Simulation summary

Compound	Symmetry	Theory	Reflectance (450 nm) [%]	Reflectance (550 nm) [%]	Reflectance (633 nm) [%]	Reflectance (650 nm) [%]
CoIr	Pmmn	r2SCAN	66	68	67	68
ZrMnPt2	I4/mmm	r2SCAN	49	52	61	62
CuMg2GeSe4	I-42m	r2SCAN+rVV10	19	24	20	19
MgMoNi6	P4/mmm	r2SCAN	68	68	68	68
Ca3Pt2In	Immm	r2SCAN	46	48	47	47
MgTiNb	P4/nmm	r2SCAN	56	55	69	69
Sr2AuAl7	P-4m2	r2SCAN	61	61	58	58
Ni8Sb	I4/mmm	r2SCAN	59	64	66	67
SrAgAu	P-6m2	r2SCAN	64	60	53	52
MoRu5Ga4	P4/mmm	r2SCAN	48	51	50	49
PuRh2Si2	I4/mmm	r2SCAN	43	50	57	58
Zr2AgZn2	P4/mbm	r2SCAN	50	54	57	57
YPdAuIn	F-43m	r2SCAN	26	67	73	74
Mg3Ag2Ga3	Cmcm	r2SCAN	72	68	66	66
Sr2PtSi3	P6/mmm	r2SCAN	36	37	33	33
Ca3GaSn12	P4/mmm	r2SCAN	80	83	84	84
LaIrC	P42/mmc	r2SCAN	38	47	54	53
Y3Rh9Ga3Si2	P-62m	r2SCAN	48	54	53	53
ordered ZnGa0.75Al0.25	C2/m	r2SCAN	82	81	81	81
Sr3Pt3Zn	Cmcm	r2SCAN	39	42	45	46
YIr12B6	R-3m	r2SCAN	56	58	59	59
Sn3AsTeS	P21/m	r2SCAN+rVV10	50	51	52	52
Sc3Mg3CuGe2	P-62m	r2SCAN	55	57	55	55
IrAu3Zn4	P4/mmm	r2SCAN	57	68	74	75